| crystal | space group | case | functional | result |
|---|---|---|---|---|
| CaZnIn5 | P4/mmm | Hf substituting for Ca, 1 in 4 | r2SCAN+SOC | D(E) averaged from about 0.4 eV below to about 0.4 eV above EF 0.373 states/eV per atom |
| NbTa₃C₄ | R3̄m, rhombohedral | - | MS1 | D(E) averaged from about 0.4 eV below to about 0.4 eV above EF 0.315 states/eV per atom |
| InNi₃ | Pm3̄m, cubic | silicon-on-nickel substitution, 1/24 substitution | optPBE-vdW | D(E) averaged from about 0.4 eV below to about 0.4 eV above EF 1.045 states/eV per atom; highest spin magnetic moment among all atomic sites 0.002 μ_B |
| InAuMg₂ | P4/mmm, tetragonal | lead-on-indium substitution, 1/8 substitution | r2SCAN | D(E) averaged from about 0.4 eV below to about 0.4 eV above EF 0.334 states/eV per atom |